First-principles data

Formula  Space group  Functional  Result
CuPtTa  P-6m2, hexagonal  DFT-r2SCAN  interband contribution to ε2 at 3 eV 28; interband contribution to ε2 at 5 eV 9.7
Ga2In5Sn5  C2/m, monoclinic  DFT-r2SCAN  volume 25.6 Å³/atom
Ba2Ca6Ir  Fm-3m, cubic  DFT-r2SCAN  total spin moment (SOC included) 0.85 μB per formula unit
As2CuMg2O8  P-1, triclinic  DFT-r2SCAN  ΔE to next VB (same spin) 0.29 eV
LiPb2US5  Cmc21  r²SCAN+rVV10 shifted to the HSE06 gap  calculated onset–gap separation (E_onset − E_gap) 0.48 eV; direct optical absorption onset E_onset at 10 μm⁻¹ 2.66 eV; α_dir(589 nm) 1.1 per μm; ideal solar cell efficiency for a 0.5 μm thick absorber with direct absorption only 18.6 %
Ba3Ca2Sb3  P63/mcm  r²SCAN+rVV10  mean atoms-in-molecules (AIM) charge on Ba 1.11 e; mean atoms-in-molecules (AIM) charge on Ca 1.39 e; mean atoms-in-molecules (AIM) charge on Sb -1.94 e
Al2HgSe3  C2/m, monoclinic  r²SCAN+rVV10  calculated direct band gap 1.77 eV; calculated band gap including spin-orbit coupling 1.58 eV
B4Ca2CoRu3  P-4m2, tetragonal  DFT-r2SCAN  ratio of absorption cross-section to particle volume for a small sphere suspended in water at wavelengths of 400 to 700 nm 14 μm²/μm³; ratio of absorption cross-section to particle volume for a small sphere suspended in water at wavelengths of 700 to 1350 nm 6.1 μm²/μm³
FN2Tl  Cm, monoclinic  r²SCAN+rVV10  energy above the ground-state hull 106 meV per atom; cohesive energy of the solid 4.07 eV per atom; mass density 4.75 g/cm^3; formation energy with SOC -0.821 eV per atom
ordered KLi2Sb0.5As0.5  Pmm2, orthorhombic  r²SCAN with spin–orbit coupling  VB spin splitting 0.00 meV; spin splitting of the conduction band 0.00 meV; conduction-band spin-splitting coefficient α 0.05 eV Å
GeMn3Ti2  R-3m, rhombohedral  DFT-r2SCAN  volume 14.2 Å³/atom
AsFeMn  P-62m, hexagonal  DFT-r2SCAN  number of electrons in occupied 3d states per Mn atom 5.6; occupied Mn 3d band centre relative to EF -3.08 eV; number of electrons in occupied 3d states per Fe atom 6.8; occupied Fe 3d band centre relative to EF -2.69 eV; number of electrons in occupied 4s states per As atom 1.6; occupied As 4s band centre relative to EF -12.58 eV
YSc2N3  P-3m1  DFT-r2SCAN  G-modulus 147 GPa; Young modulus 353 GPa; Poisson ratio (ν) 0.20; mass density 4.91 g/cm^3; bulk modulus of elasticity 195 GPa; Ranganathan–Ostoja-Starzewski anisotropy index 0.03
ordered K0.2Na0.8Cl  R-3m, rhombohedral  DFT-r2SCAN  volume 23.7 Å³/atom
spiroffite (Mn2O8Te3)  -  r²SCAN+U  electric field gradient Vzz at Mn -2.14 ×10²¹ V/m²; EFG asymmetry (Mn) 0.33; Mn quadrupolar coupling magnitude 17.1 MHz; Mn NQR frequency ν_NQR (highest line) 5.02 MHz
ordered Na1.5Li0.5MnO3  C2/m, monoclinic  r²SCAN+U  G-modulus 86.0 GPa; Young modulus 208 GPa; Poisson ratio (ν) 0.21; mass density 4.01 g/cm^3; bulk modulus of elasticity 120 GPa; Ranganathan–Ostoja-Starzewski anisotropy index 0.27